Simulation summary

Task: estimate the HSE06+D3 result for MoSTe [Pmmn].
Answer: calculated smallest valence-to-conduction band gap at the same k-point 1.468 eV

Q: What does DFT-PBEsol give for the Mo_Ir defect in L10 NbIr (sublattice concentration 1/16)?
A: The DOS within ~0.4 eV of EF is 0.838 states/eV per atom.

Q: What does DFT-r2SCAN give for Heusler ScPd2In?
A: The average volume per atom is 17.4 A^3/atom.

Task: estimate the rev-vdW-DF2 result for the Be_i^0 defect in BeCdSe2 [No. 115] (pure-element reservoirs, 32-atom supercell) (remark: doubtful: it includes the strain energy of another functional's geometry).
Answer: formation enthalpy 2.25 eV